revPBE gives CrN (I4/mmm) (+2% uniaxial strain along [001]) a max. atomic spin moment ms of 2.170 μB. As measured, unstrained CrN (phase not stated) has an ordered moment of 2.4 μB (for Cr, 77 K).
DFT-HSE06 gives ZrVSe4 (Pc) (-3.6% biaxial strain in the (001) plane) a max. atomic spin moment ms of 1.592 μB.